{"formula": "InBi (indium bismuthide)", "sg": "P4/nmm, #129", "case": "S_Bi defect, 1 out of 16", "xc": "PBEsol", "cell length a [Å]": 4.898, "length of lattice vector c [Å]": 4.843, "mean distance between the dopant and its 4 nearest neighbours [Å]": 2.719, "ΔV/V (per-atom volumes) [%]": -0.755}
{"formula": "CrFeCo4Al2", "sg": "R-3m", "case": "Cd substituting for Al, 12.5% Cd", "xc": "PBEsol", "cell length a [Å]": 4.002, "length of lattice vector c [Å]": 19.60, "mean distance between the dopant and its 8 nearest neighbours [Å]": 2.541, "ΔV/V (per-atom volumes) [%]": 1.443}